## Y3GeTe2 (P-3m1)
r2SCAN+SOC results
volume: 28.3 Å³/atom

## Sc2RuFe (P4/mmm)
r²SCAN results
remark: doubtful
Fermi velocity averaged over the Fermi surface: 3.145 10⁵ m/s
G_VRH: 41.23 GPa
E_VRH: 109.3 GPa
single-crystal elastic constant C11: 174.5 GPa
single-crystal elastic constant C12: 43.61 GPa
single-crystal elastic constant C13: 82.11 GPa